Al2 Nb1 Pt3 (space group P4/mmm, #123), (101) face, 10.9 Å slab
functional: r2SCAN+SOC
electron work function: 4.50 eV